Within DFT-r2SCAN, Ca24Sn3PoO32 (Pm-3m) is found to have a shear modulus of 69 GPa and a Young's modulus of elasticity of 171 GPa.
ZrSiSb (I4/mmm) was studied in DFT-r2SCAN, where its shear modulus equals 78 GPa and its Young's modulus of elasticity equals 189 GPa.
Within DFT-r2SCAN, triclinic Y₆Mg₃O₂N₂H₂Se₆ (P1̄) is found to have a shear modulus of 52 GPa and a Young's modulus of elasticity of 130 GPa.
rhombohedral dysprosium orthoborate (R3̄c) was studied in DFT-r2SCAN, where its shear modulus equals 61 GPa and its Young's modulus of elasticity equals 161 GPa.
triclinic In₁₇Mo₂TcSbO₃₆ (P1) was studied in DFT-r2SCAN, where its shear modulus equals 64 GPa and its Young's modulus of elasticity equals 169 GPa.
Zr2(CN2)N2 (Immm) was studied in DFT-r2SCAN, where its shear modulus equals 33 GPa and its Young's modulus of elasticity equals 92 GPa.
Within r²SCAN+rVV10, CsBiHf2S6 (Pnma) is found to have a shear modulus of 18 GPa and a Young's modulus of elasticity of 45 GPa.
Within DFT-r2SCAN, trigonal V₂Tc₂CoSi (P3̄m1) is found to have a shear modulus of 130 GPa and a Young's modulus of elasticity of 331 GPa.
tetragonal Tl₂Ag₂HfTe₄ (P4₂/mcm) was studied in r²SCAN+rVV10, where its shear modulus equals 6 GPa and its Young's modulus of elasticity equals 16 GPa.
Within r²SCAN+rVV10, rhombohedral MgPTe₃ (R3̄) is found to have a shear modulus of 16 GPa and a Young's modulus of elasticity of 40 GPa.
perovskite NaMoO₃ was studied in r²SCAN+rVV10, where its shear modulus equals 111 GPa and its Young's modulus of elasticity equals 286 GPa.
tetragonal Ti₄MoN₄ (I4/m) was studied in DFT-r2SCAN, where its shear modulus equals 177 GPa and its Young's modulus of elasticity equals 436 GPa.
Within DFT-r2SCAN, CeZr2N4 (Pnma) is found to have a shear modulus of 96 GPa and a Young's modulus of elasticity of 243 GPa.
triclinic CsSbSe₂ (P1̄) was studied in r²SCAN+rVV10, where its shear modulus equals 9 GPa and its Young's modulus of elasticity equals 24 GPa.
monoclinic Co₄Ge₃As (Pm) was studied in DFT-r2SCAN, where its shear modulus equals 97 GPa and its Young's modulus of elasticity equals 240 GPa.
Within DFT-r2SCAN, hexagonal ScCoSi (P6̄2m) is found to have a shear modulus of 79 GPa and a Young's modulus of elasticity of 195 GPa.